First-principles data

## tetragonal CeOPRu in P4/nmm, No. 129, Ru-99 Mossbauer data
r2SCAN meta-GGA results
isomer shift against Ru metal (Ru): -0.36 mm/s
quadrupole coupling (Ru): 0.45 mm/s
field gradient Vzz (Ru): 5.85 ×10²¹ V/m²
field gradient's asymmetry (Ru): 0.00

## tetragonal Fe<sub>4</sub>RuTa<sub>5</sub> in P4/mmm, No. 123, Ru-99 Mossbauer data
r2SCAN meta-GGA results
isomer shift against Ru metal (Ru): 0.03 mm/s
quadrupole coupling (Ru): -0.06 mm/s
field gradient Vzz (Ru): -0.80 ×10²¹ V/m²
field gradient's asymmetry (Ru): 0.00